First-principles data

Li2Lu3HfTa2O11N (P1)
functional: an optimally tuned hybrid (PBE-based)
tuned percentage of short-range HF exchange: 22.3 %
spread of the Wannier function used for tuning: 1.68 Å²

yttrium magnesium telluride (Y₂MgTe₄) (Fd3̄m)
functional: an optimally tuned hybrid (PBE-based)
tuned percentage of short-range HF exchange: 40.1 %
spread of the Wannier function used for tuning: 3.18 Å²

AgAlO2 (Fmmm)
functional: an optimally tuned hybrid (PBE-based)
tuned percentage of short-range HF exchange: 39.2 %
spread of the Wannier function used for tuning: 0.92 Å²

RbPO₃ (rubidium polyphosphate) (P2₁2₁2₁)
functional: an optimally tuned hybrid (PBE-based)
tuned percentage of short-range HF exchange: 37.3 %
spread of the Wannier function used for tuning: 1.24 Å²

Tl2Hg2Cd4Te7 (Cm)
functional: an optimally tuned hybrid (PBE-based)
tuned percentage of short-range HF exchange: 27.7 %
spread of the Wannier function used for tuning: 4.26 Å²

Ag₆BrF₂₃K₆ (Cm)
functional: an optimally tuned hybrid (PBE-based)
tuned percentage of short-range HF exchange: 48.4 %
spread of the Wannier function used for tuning: 5.08 Å²

chalcopyrite silver thioaluminate (I4̄2d)
functional: an optimally tuned hybrid (PBE-based)
tuned percentage of short-range HF exchange: 32.2 %
spread of the Wannier function used for tuning: 2.02 Å²

CsSrSb (P4/nmm)
functional: an optimally tuned hybrid (PBE-based)
tuned percentage of short-range HF exchange: 34.2 %
spread of the Wannier function used for tuning: 4.94 Å²